DFT results

Q: What does r²SCAN give for tetragonal Y3Co2Pd in P4/mmm?
A: The shear modulus is 46.2 GPa, the Young's modulus is 117 GPa, the Poisson ratio is 0.26, the density is 6.75 g/cm³, the hydrostatic bulk modulus is 83.0 GPa and the universal anisotropy index is 0.09.

Task: estimate the r²SCAN result for tetragonal PrMnGe in P4/nmm.
Answer: quadrupole coupling size (Ge) 9.22 MHz and highest NQR line (Ge) 1.54 MHz

Q: What does r²SCAN give for orthorhombic KLiCrO4 in Pna2_1?
A: The mean Bader charge (K) is 0.89 e, the mean Bader charge (Li) is 0.90 e, the mean Bader charge (Cr) is 2.18 e and the mean Bader charge (O) is -0.99 e.

Task: estimate the r²SCAN result for Pd2Pt3B2 in C2/m.
Answer: resistivity times mean free path along worst axis 14.0 ×10⁻¹⁶ Ω m²

Q: What does r²SCAN give for orthorhombic Hf4MnRu3 in Pmmm?
A: The states at the Fermi level per eV per atom of its element (Hf 5d) is 0.17, the states at the Fermi level per eV per atom of its element (Mn 3d) is 0.76 and the states at the Fermi level per eV per atom of its element (Ru 4d) is 0.15.

Task: estimate the HSE06 result for triclinic MgCo4(P2O7)4 in P1.
Answer: calculated least direct gap 0.58 eV

Task: estimate the r²SCAN result for Zr2InN in Cmcm.
Answer: field gradient Vzz (In) 9.56 ×10²¹ V/m², field gradient's asymmetry (In) 0.39, quadrupole coupling size (In) 178 MHz, highest NQR line (In) 29.4 MHz, field gradient Vzz (N) -0.34 ×10²¹ V/m² and field gradient's asymmetry (N) 0.67

Task: estimate the r2SCAN+rVV10 result for monoclinic Bi4Te5S in Cm.
Answer: electrons per atom (filled shells, Bi 6s) 2.0, band centre from the valence band top (filled shells, Bi 6s) -10.83 eV, electrons per atom (filled shells, Bi 6p) 2.5, electrons per atom (filled shells, Te 5s) 1.9, band centre from the valence band top (filled shells, Te 5s) -10.79 eV and electrons per atom (filled shells, Te 5p) 4.3